PBE0 run on alpha-aluminum(III) oxide (R-3c, no. 167), La(Al)-Y(Al) complex (remark: some electrons of La_Al–Y_Al(-2) may be the host's own) finished: (2-/-) thermodynamic transition level above the valence band edge = 8.40 eV
r2SCAN+rVV10 with HSE06 band edges run on monoclinic Zr2SeS3 (C2/m, no. 12), Cl(S), Wyckoff site 4i, x = 0.37, y = 0, z = 0.05 finished: (0/+) thermodynamic transition level above the valence band edge = 1.33 eV, (0/+) thermodynamic transition level below the conduction band edge = 0.01 eV
DFT-r2SCAN run on aluminium nitride, Li(Al)-Li(Al) complex (remark: Li_Al–Li_Al(-4) may not be converged; Li_Al–Li_Al can rearrange into a lower defect) finished: (4-/3-) thermodynamic transition level above the valence band edge = 3.05 eV
DD-RSH-CAM run on orthorhombic magnesium germanium nitride, H(i) finished: (-/+) thermodynamic transition level above the valence band edge = 3.93 eV, (-/+) thermodynamic transition level below the conduction band edge = 0.93 eV
DFT-HSE06 run on orthorhombic SrAl2Se4 (Cccm, no. 66), Si(Al) (remark: further charges may be stable) finished: (-/+) thermodynamic transition level above the valence band edge = 2.87 eV, (-/+) thermodynamic transition level below the conduction band edge = 1.23 eV, (3-/-) thermodynamic transition level above the valence band edge = 3.74 eV, (3-/-) thermodynamic transition level below the conduction band edge = 0.36 eV
r2SCAN+rVV10 with HSE06 band edges run on rhombohedral gallium germanium telluride (R-3m, no. 166), F(Te) (remark: further charges may be stable) finished: (-/+) thermodynamic transition level above the valence band edge = 0.10 eV, (-/+) thermodynamic transition level below the conduction band edge = 0.79 eV
DFT-HSE06 run on NiAs-type baria (P63/mmc, no. 194), Cl(O) (remark: further charges may be stable) finished: (0/+) thermodynamic transition level above the valence band edge = 3.79 eV, (0/+) thermodynamic transition level below the conduction band edge = 0.02 eV
r2SCAN+rVV10 with HSE06 band edges run on chalcopyrite copper indium ditelluride, In(Cu) (remark: further charges may be stable) finished: (0/2+) thermodynamic transition level above the valence band edge = 0.77 eV, (0/2+) thermodynamic transition level below the conduction band edge = 0.25 eV
r2SCAN with HSE06 band edges run on monoclinic Sr9Cu2Zn4O14 (C2/m, no. 12), H(i) finished: (-/+) thermodynamic transition level above the valence band edge = 2.47 eV, (-/+) thermodynamic transition level below the conduction band edge = 1.16 eV
PBE0 run on monoclinic hafnium zirconate (Pc, no. 7), Sr(Hf)-Ta(Hf) complex, ordered arrangement of the alloy atoms (remark: some electrons of Sr_Hf–Ta_Hf(-5) may be the host's own; Sr_Hf–Ta_Hf(-5) may not be converged) finished: (5-/3-) thermodynamic transition level above the valence band edge = 5.79 eV
DD-RSH-CAM run on Be5Te3Se2 (I-4m2), interstitial H finished: (-/+) thermodynamic transition level above the valence band edge = 1.11 eV, (-/+) thermodynamic transition level below the conduction band edge = 1.85 eV
DFT-HSE06 run on kesterite Cu2BeSnSe4, Be(Cu), 2c site (0, 0.5, 0.25) finished: (0/+) thermodynamic transition level above the valence band edge = 1.19 eV, (0/+) thermodynamic transition level below the conduction band edge = 0.01 eV
r2SCAN with HSE06 band edges run on In6WO12 (R-3), O vacancy, site 18f at 0.02 0.18 0.88 (remark: further charges may be stable) finished: (+/2+) thermodynamic transition level above the valence band edge = 3.28 eV, (+/2+) thermodynamic transition level below the conduction band edge = 0.42 eV
r2SCAN with HSE06 band edges run on monoclinic trizinc diarsenate (P21/c, no. 14), Va(Zn), 4e site (0.02, 0.14, 0.61) finished: (0/2+) thermodynamic transition level above the valence band edge = 1.15 eV, (0/2+) thermodynamic transition level below the conduction band edge = 3.23 eV, (2-/-) thermodynamic transition level above the valence band edge = 1.88 eV, (2-/-) thermodynamic transition level below the conduction band edge = 2.50 eV
DFT-HSE06 run on zinc-blende SiGe (F-43m), vacancy of Si next to a vacancy of Si, an ordered alloy (remark: v_Si–v_Si(0) can rearrange into a lower defect; v_Si–v_Si(-2) can rearrange into a lower defect; v_Si–v_Si can rearrange into a lower defect) finished: (2-/0) thermodynamic transition level above the valence band edge = 0.62 eV, (2-/0) thermodynamic transition level below the conduction band edge = 0.47 eV
DFT-HSE06 run on BaSrO2 (R-3m), La on Sr's site finished: (0/+) thermodynamic transition level above the valence band edge = 4.00 eV, (0/+) thermodynamic transition level below the conduction band edge = 0.00 eV
DFT-HSE06 run on monoclinic Na2BeB2O5 (C2/c, no. 15), F(O), 8f (0.17, 0.09, 0.87) finished: (-/+) thermodynamic transition level above the valence band edge = 4.99 eV, (-/+) thermodynamic transition level below the conduction band edge = 1.77 eV
r2SCAN+rVV10 with HSE06 band edges run on cubic In8As7P (F-43m, no. 216), Mg(In), 16e site (0.62, 0.62, 0.62) finished: (-/0) thermodynamic transition level above the valence band edge = 0.03 eV, (-/0) thermodynamic transition level below the conduction band edge = 0.51 eV
DD-RSH-CAM run on α-TeO2 (P41212), Sn on Te's site (remark: further charges may be stable) finished: (-/0) thermodynamic transition level above the valence band edge = 2.68 eV, (-/0) thermodynamic transition level below the conduction band edge = 2.25 eV, (2-/-) thermodynamic transition level above the valence band edge = 2.70 eV, (2-/-) thermodynamic transition level below the conduction band edge = 2.23 eV
DD-RSH-CAM run on orthorhombic Lu3AlO6 (Cmc21, no. 36), Zr(Lu), Wyck. 4a, frac. coords. 0 0.1 0 (remark: further charges may be stable) finished: (0/+) thermodynamic transition level above the valence band edge = 6.39 eV, (0/+) thermodynamic transition level below the conduction band edge = 0.85 eV, (-/0) thermodynamic transition level above the valence band edge = 7.05 eV, (-/0) thermodynamic transition level below the conduction band edge = 0.20 eV, (2-/-) thermodynamic transition level above the valence band edge = 7.12 eV, (2-/-) thermodynamic transition level below the conduction band edge = 0.12 eV
r2SCAN with HSE06 band edges run on orthorhombic RuAsP (Pmn21, no. 31), Si(P) finished: (-/0) thermodynamic transition level above the valence band edge = 0.01 eV, (-/0) thermodynamic transition level below the conduction band edge = 0.99 eV
DFT-HSE06 run on BaMgO2 (Cmcm), Ba vacancy (remark: further charges may be stable) finished: (2-/0) thermodynamic transition level above the valence band edge = 0.72 eV, (2-/0) thermodynamic transition level below the conduction band edge = 3.97 eV
DD-RSH-CAM run on SiO2 (C2221), Al on Si's site (remark: further charges may be stable) finished: (-/0) thermodynamic transition level above the valence band edge = 3.98 eV, (-/0) thermodynamic transition level below the conduction band edge = 7.04 eV
r2SCAN with HSE06 band edges run on tetragonal CdZnGe2P4 (I-4, no. 82), Ge(Zn) finished: (+/2+) thermodynamic transition level above the valence band edge = 0.90 eV, (+/2+) thermodynamic transition level below the conduction band edge = 0.95 eV, (0/+) thermodynamic transition level above the valence band edge = 1.20 eV, (0/+) thermodynamic transition level below the conduction band edge = 0.64 eV